First-principles data

pristine TiN(100), full inhibitor layer of 1,3-dimethylimidazol-2-ylidene (bound by IMe → C5H7N2* + ½ H2), 1.78 nm² slab cell, inhibitor loading 3.4 molecules/nm²; r2SCAN+rVV10; largest pinhole diameter after desorption of the least strongly bound molecule 3.2 angstrom; fractional coverage based on van der Waals radii 0.92; maximum pinhole diameter 2.7 angstrom; mean z_top of the molecules above the surface 5.4 angstrom
amorphous Al2O3 with 7.2 OH per nm², full inhibitor layer of benzenethiol (bound by PhSH + OH* → C6H5S* + H2O), 1.11 nm² cell, 2.7 molecules per nm²; r2SCAN+rVV10 (remark: one patch of a glass that a learned potential made; the full layer is unfavourable at 200 °C and 100 Pa; the slab has a lower form); largest pinhole diameter after desorption of the least strongly bound molecule 2.9 angstrom; fractional coverage based on van der Waals radii 0.85; maximum pinhole diameter 2.5 angstrom; mean z_top of the molecules above the surface 3.5 angstrom
clean tungsten (110) surface, full inhibitor layer of 1-hexyne (bound by BuCCH → C6H9* + ½ H2), 1.48 nm² slab cell, inhibitor loading 5.4 molecules/nm²; r2SCAN+rVV10 (remark: the full layer's count is a toss-up); largest pinhole diameter after desorption of the least strongly bound molecule 0.6 angstrom; fractional coverage based on van der Waals radii 0.99; maximum pinhole diameter 0.3 angstrom; mean z_top of the molecules above the surface 7.4 angstrom